Calculations on the point defect Liᵢ in cubic SrTiO₃ (Pm3̄m) with DD-RSH-CAM + a hydrogenic model with r²SCAN's band mass (remark: a lower state may be missing; this method missed its lab check) yield an ε(0/+1) − E_v of 4.27 eV and an E_c − ε(0/+1) of 0.00 eV. Calculations on Cr adatom on free-standing monolayer phosphorene with dielectric-dependent range-separated hybrid r²SCAN (remark: the same atoms are lower as another defect; such values missed their lab check) yield an ε(0/+1) − E_v of 1.09 eV, an E_c − ε(0/+1) of 1.06 eV and an ε(+1/0) − E_vac of -4.67 eV. Calculations on the Oᵢ–V_Si complex in 4H-SiC (hexagonal Si site, spin moment 1 μB in charge state +1 and 0 μB in charge state 0) with r2SCAN (remark: the same atoms are lower as another defect; the spin is unsure; may be a broken-symmetry spin state; this method missed its lab check) yield an ε(0/+1) − E_v of 0.24 eV and an E_c − ε(0/+1) of 2.36 eV. Calculations on the point defect Bi_Nb in trigonal LiNbO₃ with DD-RSH-CAM (remark: spin-orbit coupling matters here, and is left out) yield an ε(−2/0) − E_v of 3.65 eV and an E_c − ε(−2/0) of 2.54 eV. Calculations on Al on La's site in cubic La2O3 (Ia-3) (on the 24d site with 6 O neighbours at a mean 2.45 Å) with G0W0@r²SCAN + r²SCAN relaxation energies (remark: the carriers may be the host's own; r2SCAN misplaces the host's 4f levels; a charge may not be stable; the host's gap may be too narrow; the carriers probably lie mostly on the host's atoms; not converged with the cell's size; not checked against measurements) yield an ε(0/+2) − E_v of 1.15 eV. Calculations on the Te_Si–Bi_Si complex in Si (spin state with total moment 0 μB for defect charge +1 and 1 μB for defect charge 0) with r2SCAN (remark: it has rearranged away from the named sites; depends on the cell's size; this method missed its lab check) yield an ε(0/+1) − E_v of 0.70 eV and an E_c − ε(0/+1) of 0.07 eV. With HSE06, we obtain for the point defect Hᵢ in cubic ordered Mg₀.₁₂₅Zn₀.₈₇₅Se (F4̄3m) (ordered phase of the alloy) (remark: a lower state may be missing; the host's gap may be too narrow) an ε(−1/+1) − E_v of 1.71 eV and an E_c − ε(−1/+1) of 0.79 eV. Calculations on the Hᵢ–C_O complex in corundum (Al₂O₃) (spin state with total moment 1 μB for defect charge 0 and 0 μB for defect charge -1) with HSE06 yield an ε(−1/0) − E_v of 3.61 eV and an E_c − ε(−1/0) of 4.50 eV. With G0W0@r²SCAN + r²SCAN+rVV10 relaxation energies, we obtain for Pt on Cd's site in Mg3CdTe4 (P-43m) (an ordered alloy) (remark: spin-orbit coupling matters here, and is left out; less sure for a partly filled d or f shell; the host's gap may be too narrow; not converged with the cell's size; not checked against measurements) an ε(−2/−1) − E_v of 2.69 eV. Calculations on a freestanding 2H-phase WS₂ monolayer with one W atom replaced by Ti under 2% in-plane biaxial tension with dielectric-dependent range-separated hybrid r²SCAN (remark: a charge is only barely stable; such values missed their lab check) yield an ε(0/+1) − E_v of 0.05 eV, an E_c − ε(0/+1) of 2.37 eV and an ε(+1/0) − E_vac of -6.27 eV. With HSE06, we obtain for an Au substitutional on Te in α-tellurium dioxide (P41212) (remark: spin-orbit coupling matters here, and is left out; less sure for a partly filled d or f shell; the host's gap may be too narrow) an ε(−1/+1) − E_v of 1.00 eV, an E_c − ε(−1/+1) of 3.19 eV, an ε(−2/−1) − E_v of 2.15 eV, an E_c − ε(−2/−1) of 2.05 eV, an ε(−3/−2) − E_v of 2.49 eV and an E_c − ε(−3/−2) of 1.70 eV. Calculations on interstitial oxygen in amorphous indium gallium oxide (In:Ga = 2:1) (site hosting a peroxide (O–O) dimer at q = 0, O neighbours In at 2.18, 2.23, 2.26 Å and O neighbours In at 2.17, 2.43, 2.56 Å) with HSE06 (remark: a learned potential made the glass; not checked against measurements, and a related check on crystals missed; one site in one model) yield an ε(−2/0) − E_v of 1.56 eV. Calculations on the point defect Pb_Ga in luzonite Ga₀.₇₅Al₀.₂₅As (P4̄3m) (ordered phase of the alloy) with r²SCAN with HSE06 band edges (remark: spin-orbit coupling matters here, and is left out; this method missed its lab check) yield an ε(0/+1) − E_v of 1.23 eV and an E_c − ε(0/+1) of 0.44 eV. Calculations on the Ge_Al–Be_Al complex in AlN (ground-state configuration in each charge state) with HSE06 (remark: its two charges lie on unlike sites or axes; not checked against measurements) yield an ε(0/+1) − E_v of 0.45 eV, a pressure derivative of the (+1/0) level position above the valence-band maximum of -17 meV/GPa and a d(E_C − E_T)/dp, +1/0 level of 60 meV/GPa. Calculations on interstitial As in HfSiO4 (I41/amd) with DD-RSH-CAM (remark: a lower state may be missing; an unsure finite-size correction; this method missed its lab check) yield an ε(+3/+5) − E_v of 3.25 eV and an E_c − ε(+3/+5) of 5.64 eV. With HSE06, we obtain for Al on Ge's site next to S on Ge's site in diamond-cubic Ge (Fd-3m) (in its lowest form at each charge) an ε(−1/0) − E_v of 0.64 eV, a pressure derivative of the (0/-1) level position above the valence-band maximum of -10 meV/GPa and a d(E_C − E_T)/dp, 0/-1 level of 61 meV/GPa. Calculations on a single interstitial La atom in a-Al₃O₃N (mean of per-cell minimum-energy sites) with DD-PBE0 on r²SCAN geometries (remark: not checked against measurements; a learned potential made the glass) yield an ε(+1/+3) − E_v of 3.99 eV. Calculations on the point defect Cᵢ in GaAs (spin state with total moment 2 μB for defect charge 0 and 1 μB for defect charge -1) with HSE06 (remark: the spin is unsure) yield an ε(−1/0) − E_v of 1.02 eV and an E_c − ε(−1/0) of 0.33 eV. With r2SCAN, we obtain for the point defect Cᵢ in monoclinic ZrO₂ (P2₁/c) (net magnetization 1 μB (q = +3), 0 μB (q = +2), metastable geometry for q = +3) (remark: one charge is never the lowest (negative U); this method missed its lab check) an ε(+2/+3) − E_v of 0.39 eV and an E_c − ε(+2/+3) of 3.77 eV. With r2SCAN, we obtain for Hg on Ge's site in rutile GeO2 (P42/mnm) (net spin 1 μB at charge -1 and 0 μB at charge -2) (remark: this method missed its lab check) an ε(−2/−1) − E_v of 1.76 eV and an E_c − ε(−2/−1) of 0.74 eV. Calculations on Fe dissolved interstitially in a-SiCN:H with 39% H (mean of per-cell minimum-energy sites) with HSE06 on r²SCAN geometries (remark: not checked against measurements; the glass is a bond-switching model) yield an ε(+1/+2) − E_v of 1.56 eV, an ε(0/+1) − E_v of 1.69 eV and an ε(−1/0) − E_v of 3.41 eV. Calculations on a single interstitial Ni atom in a-Si₂N₂O (mean of per-cell minimum-energy sites) with r²SCAN+rVV10 on r²SCAN geometries (remark: not checked against measurements; a learned potential made the glass; the guest binds to a flaw of the glass in some cells) yield an ε(+1/+2) − E_v of 0.33 eV, an ε(0/+1) − E_v of 1.15 eV and an ε(−1/0) − E_v of 2.55 eV. With r2SCAN, we obtain for C on O's site next to Ge on Ga's site in beta-Ga2O3 (C2/m) (in its lowest form at each charge) (remark: not checked against measurements) an ε(0/+1) − E_v of 1.98 eV, a pressure derivative of the (+1/0) level position above the valence-band maximum of -3 meV/GPa and a d(E_C − E_T)/dp, +1/0 level of 48 meV/GPa. Calculations on the point defect Liᵢ in α-MoTe₂ with r²SCAN+rVV10 with HSE06 band edges + a hydrogenic model with r²SCAN's band mass (remark: a lower state may be missing) yield an ε(0/+1) − E_v of 1.16 eV and an E_c − ε(0/+1) of 0.03 eV. With r2SCAN, we obtain for an extra Rh atom in amorphous Hf2Si2O5N2 (mean over cells' lowest sites) (remark: not checked against measurements; a learned potential made the glass) an ε(+1/+2) − E_v of 0.92 eV, an ε(0/+1) − E_v of 1.74 eV and an ε(−1/0) − E_v of 1.95 eV. With DD-r²SCAN, we obtain for the V_O–N_O complex in m-HfO₂ (on O bonded to 4 Hf at 2.20 Å on average and O bonded to 4 Hf at 2.20 Å on average, magnetization 1 μB per cell at charge 0 and 0 μB per cell at charge -1, not the lowest-energy form at charge 0) an ε(−1/0) − E_v of 4.50 eV and an E_c − ε(−1/0) of 2.08 eV. With r²SCAN with HSE06 band edges, we obtain for K on Ti's site in rhombohedral BaTiO3 (remark: a charge may not be stable; the host's gap is unsure; the carriers probably lie mostly on the host's atoms) an ε(−1/+1) − E_v of 0.98 eV and an E_c − ε(−1/+1) of 2.98 eV. Calculations on an extra Nb atom in amorphous Si3N4 (mean over cells' lowest sites) with r2SCAN (remark: not checked against measurements; a learned potential made the glass; the guest binds to a flaw of the glass in some cells) yield an ε(+2/+3) − E_v of 0.33 eV, an ε(+1/+2) − E_v of 1.18 eV and an ε(0/+1) − E_v of 1.76 eV. Calculations on the point defect C_O in MgO (spin state with total moment 2 μB for defect charge +2 and 3 μB for defect charge +1) with DD-r²SCAN (remark: one charge is never the lowest (negative U)) yield an ε(+1/+2) − E_v of 2.15 eV and an E_c − ε(+1/+2) of 6.47 eV. With r²SCAN+rVV10+SOC, we obtain for F_ad on free-standing puckered single-layer SnSe (remark: such values missed their lab check) an ε(−1/+1) − E_v of 0.32 eV, an E_c − ε(−1/+1) of 0.99 eV and an ε(+1/-1) − E_vac of -4.33 eV. Calculations on Hf on Y's site next to interstitial O in cubic Y2O3 (Ia-3) (in its lowest form at each charge) with HSE06 (remark: not checked against measurements) yield an ε(−1/+1) − E_v of 1.85 eV, a pressure derivative of the (+1/-1) level position above the valence-band maximum of 1 meV/GPa and a d(E_C − E_T)/dp, +1/-1 level of 28 meV/GPa. With G0W0@r²SCAN + r²SCAN relaxation energies, we obtain for the point defect Pd_Hf in ordered Hf₀.₅Zr₀.₅O₂ (P1̄) (ordered phase of the alloy) (remark: less sure for a partly filled d or f shell; the host's gap may be too narrow; not converged with the cell's size; not checked against measurements) an ε(−3/−2) − E_v of 4.37 eV and an ε(−4/−3) − E_v of 5.00 eV.